compound, symmetry, case, functional, remark, result
"hydroxylated monoclinic ZrO2(-111), with 4.5 bridging OH per nm²", -, "O atom (bonded to Mo; accepting an H bond from O) of intact adsorbed MoOCl4, coverage 0.75 per nm²", PBEsol ΔSCF on r²SCAN+rVV10 geometries, not checked against measurements; a bond of the surface opens, core-level O 1s binding-energy shift (relative to O bonded to Mo in gaseous MoOCl4) -2.87 eV
amorphous HfO2 on an amorphous InGaZnO4 substrate, -, O atom (bonded to 3 Hf at 2.00 to 2.28 Å; 2.4 Å from the defect's centre; 4.5 Å into the amorphous HfO2 from the interface) at an O vacancy (charge +2; 3.7 Å into the amorphous HfO2 from the interface) in a stack, PBEsol ΔSCF on HSE06 geometries, atoms' shifts narrowly missed their lab check; one small model of the interface; includes a wider rearrangement of the stack, core-level O 1s binding-energy shift (relative to the mean line inside the amorphous HfO2 without the defect) 0.75 eV; initial-state part of the O 1s shift (relative to the mean line inside the amorphous HfO2 without the defect) 0.78 eV; final-state (screening) part of the O 1s shift (relative to the mean line inside the amorphous HfO2 without the defect) -0.03 eV
"monoclinic ZrO2(010) slab contacted on both sides by TiN(001), with a surplus of 5.5 O atoms nm⁻²", -, "O atom (bonded to 1 B at 1.35 Å, 1 Zr at 1.97 Å and 1 Ti at 2.13 Å; bonded to the added B; 1.7 Å into the monoclinic ZrO2(010) from the electrode's outer plane) at interstitial B (1.2 Å outside the electrode's outer plane) in a stack", PBEsol ΔSCF on r²SCAN geometries, atoms' shifts narrowly missed their lab check; one small model of the interface; includes a wider rearrangement of the stack; the shift's zero is unsure by a few tenths of an eV, core-level O 1s binding-energy shift (relative to the mean line 3 to 5.5 Å from the metal in the monoclinic ZrO2(010) without the defect) 1.07 eV; initial-state part of the O 1s shift (relative to the mean line 3 to 5.5 Å from the metal in the monoclinic ZrO2(010) without the defect) 0.65 eV; final-state (screening) part of the O 1s shift (relative to the mean line 3 to 5.5 Å from the metal in the monoclinic ZrO2(010) without the defect) 0.42 eV
hexagonal La2O3, P-3m1, "(Al_La + Zr_La) complex, charge +1, atom: O with 1 Al at 1.80 Å, 1 Zr at 2.14 Å and 2 La at 2.47 Å, 1.8 Å from the defect", HSE06 ΔSCF on r²SCAN geometries, such values missed their lab check, core-level O 1s binding-energy shift (relative to the same site in the perfect crystal) 0.93 eV; core-level O 1s binding-energy shift (relative to the mean over O's sites in the perfect crystal) 1.06 eV
a-InGaZnO (In:Ga:Zn = 2:1:3), -, "O atom (neighbours Ga at 1.85 Å (which has 4 O), Zn at 2.06 Å (4 O), Zn at 2.13 Å (4 O), In at 2.17 Å (6 O); 2.68 Å from the defect) at an O vacancy with one H 2.2 Å away (charge -1; as H on metal; the missing O was bonded to 1 Ga and 2 Zn; the metals nearest to the vacant site are In at 1.6 Å, In at 1.8 Å, Ga at 2.5 Å, Zn at 2.6 Å and Zn at 3.2 Å)", LAK ΔSCF on r²SCAN geometries, "not checked against measurements; a learned potential made the glass; the structure isn't a minimum in HSE06; metals trap two of the electrons, and in HSE06 such forms are almost never as stable as charge +1; includes a lasting rearrangement of the glass; without the cell's charged background, about 0.2 eV higher per unit of positive charge", core-level O 1s binding-energy shift (relative to its element's mean in the defect-free film) 0.35 eV
amorphous indium zinc oxide with an atomic In:Zn ratio of 2:1, -, "O atom (neighbours In at 2.11 Å (which has 5 O), In at 2.15 Å (6 O), In at 2.26 Å (6 O); 2.81 Å from the defect) at an O vacancy with one H 2.5 Å away (charge -1; as H on metal; the missing O was bonded to 4 In; the metals nearest to the vacant site are In at 1.6 Å, In at 1.9 Å, In at 2.4 Å, In at 2.6 Å and Zn at 3.6 Å)", LAK ΔSCF on r²SCAN geometries, "not checked against measurements; a learned potential made the glass; it may ionize in a larger cell; metals trap two of the electrons, and in HSE06 such forms are almost never as stable as charge +1; without the cell's charged background, about 0.2 eV higher per unit of positive charge", core-level O 1s binding-energy shift (relative to its element's mean in the defect-free film) -0.77 eV
orthorhombic Hf0.5Zr0.5O2(100) slab supported on non-crystalline SiO2, -, O atom (bonded to 1 Si at 1.60 Å and 1 Hf at 2.03 Å with an angle of 100°; 4.4 Å from the defect's centre; 0.7 Å into the amorphous SiO2 from the interface) at an O vacancy (charge 0; 0.6 Å into the amorphous SiO2 from the interface) in a stack, HSE06 ΔSCF, atoms' shifts narrowly missed their lab check; one small model of the interface; the alloy is an ordered stand-in; includes a wider rearrangement of the stack; includes this model's interface dipole, core-level O 1s binding-energy shift (relative to the mean line inside the orthorhombic Hf0.5Zr0.5O2 without the defect) -0.31 eV
amorphous gallium zinc oxide with an atomic Ga:Zn ratio of 1:2, -, "O atom (of a hydroxyl; neighbours Ga at 1.94 Å (which has 3 O), Ga at 1.99 Å (5 O); H at 0.974 Å; 0.97 Å from the defect) at interstitial H (charge -1; as a hydroxyl; nearest metals Ga at 2.3 Å, Ga at 2.5 Å, Ga at 2.5 Å, Zn at 3.0 Å and Zn at 3.5 Å)", HSE06 ΔSCF on r²SCAN geometries, "a learned potential made the glass; metals trap two of the electrons, and in HSE06 such forms are almost never as stable as charge +1; without the cell's charged background, about 0.2 eV higher per unit of positive charge", core-level O 1s binding-energy shift (relative to its element's mean in the defect-free film) 0.68 eV